crystal, space group, system, method, remark, mean electron effective mass [electron masses]
Bi₂O₂BrI, P4mm, "free-standing 2D crystal, 1 ML", HSEsol, -, 0.22
Na₂LiCoH₆, P-3m1, -, r²SCAN+rVV10, -, 0.71
Tl₂TiCl₂Br₄, C2/m, -, PBEsol, -, 1.51
Ta₄Pt₄Al₃In, P-43m, -, PBEsol, -, 0.16
Al₅As₂Sb₃, R3m, -, r²SCAN+SOC, -, 0.19
Mo₂SeTe₃, C2/m, -, HSE06, -, 0.53
Hf₄Se₇S, Pm, -, HSE06+D3(BJ), -, 0.39
CsIF6, R-3, -, HLE16, doubtful, 5.84